Calculated properties

HSE06 with spin–orbit coupling predicts that electrons in GeNb2O6 [C2/c] has a Seebeck coefficient at 300 K (doping 1e+18 per cm³) of -662 μV/K, a Seebeck coefficient at 300 K (doping 1e+19 per cm³) of -464 μV/K, a Seebeck coefficient at 300 K (doping 1e+20 per cm³) of -269 μV/K and a Seebeck coefficient at 300 K (doping 1e+21 per cm³) of -99 μV/K.
DFT-r2SCAN predicts that ZnBeS2 [Pna21] has a calculated band gap of 4.0 eV.
DFT-HSE06 predicts that Sr₃B₆O₁₁F₂ [No. 4] has an electronic permittivity of 2.58, a refractive index of 1.61, a birefringence of 0.042, a reflectance below the gap of 0.054 and an electronic polarisability of 20.0 Å³ per formula unit.
HSE06 with spin–orbit coupling predicts that InBaAsO [No. 26] has a undoped Seebeck coefficient with scattering by density of states (600 K) of -831 μV/K and a undoped Seebeck coefficient with scattering by density of states (900 K) of -571 μV/K.
r2SCAN with spin–orbit coupling gives Pd₂Ni₂TiZrHfAs₄ [No. 6] (remark: The undoped crystal's own electrons and holes change the coefficient by 10 μV/K or more up to 10²⁰ per cm³ at 300 K, up to 10²¹ at 600 K and up to 10²¹ at 900 K, and the second set's often at heavier doping and lower temperature too. Those values, of which some even have their sign reversed, hang on the overlap, and on giving electrons and holes the same relaxation time. r2SCAN can close a real gap. HSE06 gives these bands no gap) a undoped carriers of each sign (300 K) of 1.6e+20 per cm³, a undoped carriers of each sign (600 K) of 3.2e+20 per cm³ and a undoped carriers of each sign (900 K) of 5.8e+20 per cm³.
DFT-r2SCAN gives Pt₂TlSe₃ [No. 164] (300 K) a median speed (heat carriers along the worst direction) of 0.68 km/s and a median lifetime (heat carriers along the worst direction) of 32 ps.
HSE06 with spin–orbit coupling gives mobile holes (h⁺) in ZrPbO₄ [No. 88] a Seebeck coefficient at 600 K (doping 1e+18 per cm³) of 757 μV/K, a Seebeck coefficient at 600 K (doping 1e+19 per cm³) of 559 μV/K, a Seebeck coefficient at 600 K (doping 1e+20 per cm³) of 363 μV/K and a Seebeck coefficient at 600 K (doping 1e+21 per cm³) of 188 μV/K.
r2SCAN with spin–orbit coupling gives LaTe₂ [No. 28] (remark: The undoped crystal's own electrons and holes change the coefficient by 10 μV/K or more up to 10²⁰ per cm³ at 300 K, up to 10²⁰ at 600 K and up to 10²⁰ at 900 K, and the second set's often at heavier doping and lower temperature too. Those values hang on the overlap, and on giving electrons and holes the same relaxation time. r2SCAN can close a real gap. HSE06 gives these bands no gap) a undoped Seebeck coefficient (c, 300 K) of -68 μV/K, a undoped Seebeck coefficient (c, 600 K) of -113 μV/K and a undoped Seebeck coefficient (c, 900 K) of -132 μV/K.
DFT-r2SCAN predicts that YCa₂SbO₆ [No. 146] has a strongest Raman line of 725 cm-1, a strongest Raman line percent of area of 32, a strongest Raman line efficiency of 75 ×10⁻⁹ per cm per sr, a total Raman efficiency of 240 ×10⁻⁹ per cm per sr and a mean electronic permittivity of 3.64.
DFT-r2SCAN predicts that CuGeSiP₃ [No. 8] has a mean phonon frequency (Cu) of 160 cm-1, a mean phonon frequency (Ge) of 193 cm-1, a mean phonon frequency (Si) of 344 cm-1 and a mean phonon frequency (P) of 317 cm-1.
DFT-r2SCAN predicts that CdAu2F8 [P4/mcc] has an electron Frohlich coupling of 4.30, an electron polaron binding of 158 meV, an electron polaron mass of 5.0 m_e and a mean longitudinal polar phonon of 34 meV.
DFT-r2SCAN gives O3-type CrNaS₂ [No. 166] a rms displacement at 298 K (Na, c) of 0.111 Å, a rms displacement at 298 K (Na, perpendicular to c) of 0.120 Å, a rms displacement at 298 K (Cr, c) of 0.081 Å, a rms displacement at 298 K (Cr, perpendicular to c) of 0.070 Å, a rms displacement at 298 K (S, c) of 0.084 Å and a rms displacement at 298 K (S, perpendicular to c) of 0.079 Å.
r2SCAN with spin–orbit coupling gives mobile holes (h⁺) in TaLaBa₂O₆ [No. 14] a Seebeck coefficient at 600 K (doping 1e+18 per cm³) of 830 μV/K, a Seebeck coefficient at 600 K (doping 1e+19 per cm³) of 632 μV/K, a Seebeck coefficient at 600 K (doping 1e+20 per cm³) of 434 μV/K and a Seebeck coefficient at 600 K (doping 1e+21 per cm³) of 239 μV/K.
DFT-r2SCAN gives Ti₆Sr₂O₁₁N₂ [No. 8] (remark: signs depend on the cell's orientation) a piezoelectric stress coefficient (e31) of 0.13 C/m², a piezoelectric stress coefficient (e32) of 0.30 C/m², a piezoelectric stress coefficient (e33) of 0.17 C/m² and a piezoelectric stress coefficient (e35) of -0.59 C/m².
DFT-r2SCAN predicts that Ba₃B₂O₆ [No. 167] has a nearest neighbours (B–O) of 1.39 Å and a nearest neighbours (Ba–O) of 2.67 Å.
r2SCAN and r2SCAN+rVV10 predicts that MoW₃Te₂Se₆ [No. 187] (remark: signs depend on the cell's orientation) has an electrons' part of the Pockels coefficient (r22) of -0.06 pm/V.
HSE06 with spin–orbit coupling predicts that monoclinic InSe has a undoped carriers of each sign (900 K) of 3.2e+15 per cm³.
r2SCAN with spin–orbit coupling predicts that electrons in Ba2UO2(PO4)2 [P-1] (remark: The electrons are so heavy that they may hop rather than move in bands, which the calculation assumes) has a Seebeck coefficient at 600 K (doping 1e+18 per cm³) of -786 μV/K, a Seebeck coefficient at 600 K (doping 1e+19 per cm³) of -587 μV/K, a Seebeck coefficient at 600 K (doping 1e+20 per cm³) of -388 μV/K and a Seebeck coefficient at 600 K (doping 1e+21 per cm³) of -182 μV/K.
r2SCAN+rVV10 predicts that GaCd₂AgSe₄ [No. 121] (300 K) has a cubic forces at classical thermal displacements percent of harmonic of 23, a four phonon percent of heat carrying phonons scattering of 32 and a tunnelling percent of conductivity of 7.
DFT-r2SCAN predicts that CuHo₃SiS₇ [No. 173] (600 K) has a median free path (heat carriers) of 25 nm, a median speed (heat carriers) of 2.4 km/s and a median lifetime (heat carriers) of 6.9 ps.
DFT-r2SCAN predicts that La4Al3O10 [I4/mmm] (remark: has imaginary modes; without LO-TO splitting) has a highest zone-center phonon of 669 cm⁻¹.
DFT-r2SCAN predicts that Be₂Zn₂K₂Si₃O₁₁ [No. 74] has a static dielectric constant of 7.
DFT-r2SCAN predicts that BeZnSe₂ [No. 122] has a nearest neighbours (Be–Se) of 2.25 Å and a nearest neighbours (Zn–Se) of 2.45 Å.
r2SCAN with spin–orbit coupling gives electron transport in matlockite-type SrClF a Seebeck coefficient at 900 K (doping 1e+18 per cm³) of -566 μV/K, a Seebeck coefficient at 900 K (doping 1e+19 per cm³) of -368 μV/K and a Seebeck coefficient at 900 K (doping 1e+20 per cm³) of -182 μV/K.